Calculated properties

At the r2SCAN+rVV10 level, Rb2CaThO4 in P2/m shows an electron effective mass m* of 0.66 m_0.
According to DFT (PBEsol), Be2HgZnTe4 in Pmm2 has an electron effective mass m* of 0.27 m_0.
According to rVV10, orthorhombic TeSeO4 in Pmc21 has an electron effective mass m* of 0.90 m_0.
According to HLE17, triclinic ordered Mo0.75W0.25S3 in P1 has an electron effective mass m* of 1.01 m_0.
According to DFT (r2SCAN), tetragonal ordered Mg0.6Zn0.4Se in I-4m2 has an electron effective mass m* of 0.18 m_0.
According to HSE06+D3(BJ), monoclinic Sc2AsPSe8 in C2 (remark: doubtful) has an electron effective mass m* of 0.63 m_0.
According to r2SCAN+D3(BJ), rhombohedral MgAl2Te4 in R-3m has an electron effective mass m* of 0.31 m_0.
According to r2SCAN-L, trigonal Si2GeSSe5 in P3m1 has an electron effective mass m* of 0.39 m_0.